| crystal | system | functional | remark | result |
|---|---|---|---|---|
| aqueous conversion of [Sn(CH2N5)(CH3N5)(OH)] (distorted trigonal pyramidal, singlet, ligand bound by 2 ring N, protonated at ring N) to [Sn(CH2N5)2(H2O)2] (seesaw, singlet, ligand bound by 2 ring N) | balanced by liquid water; ligand, in any protonation state: 5-aminotetrazolate | PBE0-D3(BJ)/SMD//B3LYP-D4 with no outer waters | not checked against measurements | standard Gibbs energy change at 25 °C 16.1 kJ mol⁻¹ |
| amorphous SiO2 with an OH coverage of 4.1 nm⁻² | etch step (*O)2SiF(OH) + HCl(g) → (*O)2SiClF + H2O(g) (HCl replacing OH), initial Si site coordination: 1 F at 1.59 Å + 3 O at 1.59/1.61/1.63 Å, A_cell = 1.45 nm² | ωB97M-V//r²SCAN+rVV10 with a CCSD(T) cluster correction | not checked against measurements; one patch of a glass that a learned potential made; one site of one small amorphous model; the reference surface relaxed to a lower form; the surface is metastable, as it has a lower form | adsorption energy of the reactant in the initial state, negative when bound -0.41 eV |
| a single W adatom at an A step (with a square microfacet) of Cu(111) | - | transition-state theory on RPBE with r²SCAN+rVV10's prefactor | the same calculation in r2SCAN+rVV10 missed its lab check on barriers; the adatom is metastable, as it's lower once it enters or rearranges the surface | k_edge per path for hopping along the step foot (T = 25 °C) 630000 s⁻¹; k_edge per path for hopping along the step foot (T = 100 °C) 1.3e+07 s⁻¹; k_edge per path for hopping along the step foot (T = 250 °C) 4.2e+08 s⁻¹; k_edge per path for hopping along the step foot (T = 400 °C) 2.8e+09 s⁻¹ |
| amorphous In-Ga mixed oxide with a molar In-to-Ga ratio of 1:5 | O atom (of a hydroxyl; neighbours Ga at 1.87 Å (which has 4 O), Ga at 2.29 Å (5 O); H at 0.969 Å; 0.97 Å from the defect) at interstitial H (charge -1; as a hydroxyl; nearest metals Ga at 2.4 Å, Ga at 2.6 Å, Ga at 2.7 Å, Ga at 2.7 Å and Ga at 2.8 Å) | HSE06 on r²SCAN geometries | such values missed their lab check; a learned potential made the glass; metals trap two of the electrons, and in HSE06 such forms are almost never as stable as charge +1; the sign means little, as η is near 1 | ¹⁷O quadrupole coupling constant (C_Q) 6.62 MHz; asymmetry ηQ of the quadrupole coupling tensor 0.92 |
| a-SrTiO3 | reaction Sr-O + H2 → Sr-H + H-O of one molecule with one Sr-O bond, single 2.55 Å bond chosen for low ETS, 8 O around the attacked Sr, 2 Ti and 2 Sr around the leaving O, whose other bonds make 99°, 118° and 155° with this one | rev-vdW-DF2 on r²SCAN+rVV10 geometries | not checked against measurements; a learned potential made the glass; other bonds change too; the search is unsure in glasses with a metal | insertion energy of the intact molecule from the gas phase to a site beside the bond in the empty glass 0.38 eV |
| reaction 7 CoSi(s) + Co(iPr-amd)2(g) → 4 Co2Si(s) + Si3N4(s) + 15/2 C(s) + 17/2 CH4(g) | iPr-amd: N,N'-diisopropylacetamidinate | r²SCAN+rVV10//rev-vdW-DF2 | this method missed its lab check, putting depositions too far uphill | reaction energy without zero-point or thermal corrections -10.31 eV; Gibbs free energy of reaction at 200 °C and 1 bar partial pressure of each gas -15.43 eV; Gibbs free energy of reaction at 300 °C and 1 bar partial pressure of each gas -16.33 eV; Gibbs free energy of reaction at 400 °C and 1 bar partial pressure of each gas -17.22 eV |
| RP Ca4Ti3O10 | P21/c phase under 0% (001) epitaxial strain, Ruddlesden-Popper aristotype axes chosen so that a ≤ b | GGA-PBEsol | the same calculation in r2SCAN+rVV10 missed its lab check; the Ruddlesden-Popper cell can't hold tilts that may lower it; r2SCAN+rVV10 missed a lab check of how strain shifts anatase's soft mode | soft-mode frequency along the a axis 55 cm⁻¹; b-axis soft-mode frequency 55 cm⁻¹; soft phonon frequency for polarization along c 197 cm⁻¹; ratio of the soft-mode dielectric strength to the ionic permittivity along a 0.47; soft-mode fraction of the ionic dielectric constant along b 0.47; soft-mode dielectric strength normalised to the sum over all polar phonons (E ∥ c) 0.11 |
| hydroxylated monoclinic HfO2(-111), with 2.3 terminal OH and 2.3 bridging OH per nm² | band of the bend of OH bonded to two Hf (the lower in wavenumber of 2 such; one mode per cell) at the reacting site before the step OH* + MeSO3H → O3SMe* + H2O, 1.3 nm² cell | rev-vdW-DF2 | not checked against measurements | IR intensity per cell with the field normal to the surface 29 km/mol |